DFT-r2SCAN predicts that the (010) surface of CaV2O6 (space group C2/m) (ending in CaV2O6 over CaV2O6) has a filled surface states above valence top of 0.28 eV and a tensile surface stress averaged over directions of 0.8 N/m.
DFT-r2SCAN predicts that the (101̄0) surface of CoInLa₃S₇ (space group #173) (terminated by a half layer of Co over S) has a filled surface states above valence top of 0.37 eV and a tensile surface stress averaged over directions of -0.3 N/m.
DFT-r2SCAN gives the (101̄4) surface of CdCN₂ (cadmium cyanamide) (space group #166) (terminated by N over CdC) a filled surface states above valence top of 0.14 eV, an empty surface states below conduction bottom of 0.30 eV and a tensile surface stress averaged over directions of 0.0 N/m.
DFT-r2SCAN gives the (11̄2) surface of BaBiLaO₆Sr (space group #2) (terminated by 2 O over O) a filled surface states above valence top of 0.45 eV, an empty surface states below conduction bottom of 0.33 eV and a tensile surface stress averaged over directions of 0.5 N/m.